zinc-blende gallium antimonide(110) surface, 12.8 Å film by PBE+D3(BJ) (remark: doubtful: it includes the strain energy of another functional's geometry) => E_surf 0.69 J m⁻²
CuAl2-type Ta2Ni(101) surface (space group I4/mcm), 5.8 Å film by EAM (force field) => E_surf 2.30 J m⁻²
tetragonal Ni-Mn-Ga compound Ni2MnGa(100) surface (space group I4/mmm), 5.7 Å film by PBE => E_surf 1.77 J m⁻²
tetragonal Ag-Zr compound AgZr2(001) surface (space group I4/mmm), 6.1 Å film by PBE => E_surf 2.28 J m⁻²
ilmenite-type MgGeO3 (space group R-3), (0001) surface, 18.3 Å film by LDA (remark: doubtful: it includes the strain energy of another functional's geometry) => E_surf 1.29 J m⁻²
orthorhombic Co-Ni-Cu compound CoNiCu(010) surface (space group Imm2), 3.6 Å film by r2SCAN (remark: doubtful: it includes the strain energy of another functional's geometry) => E_surf 2.07 J m⁻²
rhombohedral aluminum niobium nitride AlNbN2(11-20) surface (space group R-3m), 7.2 Å film by MACE-MPA-0 (machine-learned potential) => E_surf 2.11 J m⁻²
B2 CuZn(110) surface, 10.5 Å film by PBEsol+D3(BJ) (remark: doubtful: it includes the strain energy of another functional's geometry) => E_surf 2.29 J m⁻²